Computed values

r²SCAN predicts that Zr₃VO in Cmcm, No. 63 (alternating spin-up and spin-down (001) planes) has a magnetization M of 0.00 Bohr magnetons per atom. MS1 predicts that PuSi₂ in Cmmm, No. 65 has a magnetization M of 0.00 Bohr magnetons per atom.